First-principles data

When AlF2I on Al-terminated NiAl(100) is calculated with detailed balance with unit sticking on rev-vdW-DF2 (remark: this method missed its lab check on binding energies), the log10 of the rate constant for desorption in s⁻¹ at 200 °C is -13.1, the log10 of the rate constant for desorption in s⁻¹ at 300 °C is -7.8 and the log10 of the rate constant for desorption in s⁻¹ at 400 °C is -4.2.
When AlCpI2 adsorbed on Al/Cu-terminated θ-CuAl2(101) is calculated with detailed balance with unit sticking on r2SCAN+rVV10//rev-vdW-DF2 (remark: the same calculation in rev-vdW-DF2 missed its lab check on binding energies), the log10 of the rate constant for desorption in s⁻¹ at 200 °C is -4.5, the log10 of the rate constant for desorption in s⁻¹ at 300 °C is -0.7 and the log10 of the rate constant for desorption in s⁻¹ at 400 °C is 1.9.
When CHCOH adsorbed on Al/Ru-terminated RuAl(110) is calculated with detailed balance with unit sticking on RPBE//rev-vdW-DF2 (remark: the same calculation in rev-vdW-DF2 missed its lab check on binding energies), the log10 of the rate constant for desorption in s⁻¹ at 200 °C is -8.6, the log10 of the rate constant for desorption in s⁻¹ at 300 °C is -3.9 and the log10 of the rate constant for desorption in s⁻¹ at 400 °C is -0.7.
When Al(N(CH3)2)Br2 on Al-terminated D0_23 ZrAl3(110) is calculated with detailed balance with unit sticking on rev-vdW-DF2 (remark: this method missed its lab check on binding energies), the log10 of the rate constant for desorption in s⁻¹ at 200 °C is -10.3, the log10 of the rate constant for desorption in s⁻¹ at 300 °C is -5.3 and the log10 of the rate constant for desorption in s⁻¹ at 400 °C is -1.9.
We ran detailed balance with unit sticking on RPBE//rev-vdW-DF2 on CH3OH* on Si-terminated HfSi(210) (cell axes b < c < a) (remark: the same calculation in rev-vdW-DF2 missed its lab check on binding energies) and found that its log10 of the rate constant for desorption in s⁻¹ at 200 °C is 10.3, its log10 of the rate constant for desorption in s⁻¹ at 300 °C is 11.2 and its log10 of the rate constant for desorption in s⁻¹ at 400 °C is 11.9.
When SiCl3F adsorbed on Si-terminated ZrSi2(021) (axes c < a < b) is calculated with detailed balance with unit sticking on r2SCAN+rVV10//rev-vdW-DF2 (remark: the same calculation in rev-vdW-DF2 missed its lab check on binding energies), the log10 of the rate constant for desorption in s⁻¹ at 200 °C is 12.8, the log10 of the rate constant for desorption in s⁻¹ at 300 °C is 13.3 and the log10 of the rate constant for desorption in s⁻¹ at 400 °C is 13.6.
When Al(acac)Cl2 adsorbed on Ni2Al3(10-11) with Al termination (acac: acetylacetonate) is calculated with detailed balance with unit sticking on optB88-vdW//rev-vdW-DF2 (remark: the same calculation in rev-vdW-DF2 missed its lab check on binding energies), the log10 of the rate constant for desorption in s⁻¹ at 200 °C is -11.7, the log10 of the rate constant for desorption in s⁻¹ at 300 °C is -6.2 and the log10 of the rate constant for desorption in s⁻¹ at 400 °C is -2.4.
When adsorbed SiH4 on Si–Ti-terminated C54-TiSi2(131) (lattice constants ordered a < b < c) is calculated with detailed balance with unit sticking on optB88-vdW//rev-vdW-DF2 (remark: the same calculation in rev-vdW-DF2 missed its lab check on binding energies; some starts fell apart, so it may be short-lived), the log10 of the rate constant for desorption in s⁻¹ at 200 °C is 5.5, the log10 of the rate constant for desorption in s⁻¹ at 300 °C is 7.3 and the log10 of the rate constant for desorption in s⁻¹ at 400 °C is 8.5.
We ran detailed balance with unit sticking on optB88-vdW//rev-vdW-DF2 on Cu(P(CH3)3)Cp adsorbed on Cu(111) (remark: the same calculation in rev-vdW-DF2 missed its lab check on binding energies) and found that its log10 of the rate constant for desorption in s⁻¹ at 200 °C is -2.2, its log10 of the rate constant for desorption in s⁻¹ at 300 °C is 1.1 and its log10 of the rate constant for desorption in s⁻¹ at 400 °C is 3.4.
When cyclo[CH2CH2CH2CHCH] adsorbed on Pt(111) is calculated with detailed balance with unit sticking on optB88-vdW//rev-vdW-DF2 (remark: the same calculation in rev-vdW-DF2 missed its lab check on binding energies), the log10 of the rate constant for desorption in s⁻¹ at 200 °C is 0.6, the log10 of the rate constant for desorption in s⁻¹ at 300 °C is 3.7 and the log10 of the rate constant for desorption in s⁻¹ at 400 °C is 5.8.
We ran detailed balance with unit sticking on optB88-vdW//rev-vdW-DF2 on CuI adsorbed on Al/Cu-terminated η2-CuAl(001) (axes b < c < a) (remark: the same calculation in rev-vdW-DF2 missed its lab check on binding energies) and found that its log10 of the rate constant for desorption in s⁻¹ at 200 °C is -18.7, its log10 of the rate constant for desorption in s⁻¹ at 300 °C is -12.7 and its log10 of the rate constant for desorption in s⁻¹ at 400 °C is -8.5.
When cyclo[CH(SiH3)CHCHCHCH] adsorbed on Mo/Si-terminated tetragonal MoSi2(110) is calculated with detailed balance with unit sticking on optB88-vdW//rev-vdW-DF2 (remark: the same calculation in rev-vdW-DF2 missed its lab check on binding energies; some starts fell apart, so it may be short-lived), the log10 of the rate constant for desorption in s⁻¹ at 200 °C is -4.3, the log10 of the rate constant for desorption in s⁻¹ at 300 °C is -0.1 and the log10 of the rate constant for desorption in s⁻¹ at 400 °C is 2.8.
When CH4 adsorbed on Ir(100) is calculated with detailed balance with unit sticking on rev-vdW-DF2 (remark: this method missed its lab check on binding energies), the log10 of the rate constant for desorption in s⁻¹ at 200 °C is 11.2, the log10 of the rate constant for desorption in s⁻¹ at 300 °C is 11.3 and the log10 of the rate constant for desorption in s⁻¹ at 400 °C is 11.3.
When surface fragment Al(Me-amd)Cl2 on the Al/Rh-terminated (110) face of RhAl (Me-amd: N,N'-dimethylacetamidinate) is calculated with detailed balance with unit sticking on r2SCAN+rVV10//rev-vdW-DF2 (remark: the same calculation in rev-vdW-DF2 missed its lab check on binding energies), the log10 of the rate constant for desorption in s⁻¹ at 200 °C is -1.0 and the log10 of the rate constant for desorption in s⁻¹ at 300 °C is 2.7.
When TaCp(CO)4 adsorbed on N-terminated ε-TaN(10-11) is calculated with detailed balance with unit sticking on RPBE//rev-vdW-DF2 (remark: the same calculation in rev-vdW-DF2 missed its lab check on binding energies), the log10 of the rate constant for desorption in s⁻¹ at 200 °C is 7.1, the log10 of the rate constant for desorption in s⁻¹ at 300 °C is 9.3 and the log10 of the rate constant for desorption in s⁻¹ at 400 °C is 10.9.
We ran detailed balance with unit sticking on r2SCAN+rVV10//rev-vdW-DF2 on C6H6* on Si/Ti-terminated Ti5Si3(0001) (remark: the same calculation in rev-vdW-DF2 missed its lab check on binding energies; run without spin, with rev-vdW-DF2's change with spin added; the program warned about an electronic state) and found that its log10 of the rate constant for desorption in s⁻¹ at 200 °C is -5.0, its log10 of the rate constant for desorption in s⁻¹ at 300 °C is -1.2 and its log10 of the rate constant for desorption in s⁻¹ at 400 °C is 1.4.